The (001) surface of SnF3 [Fm-3m] (4.3 Å film) was studied in HSEsol, where its theoretical E<sub>gap</sub> equals 4.64 eV.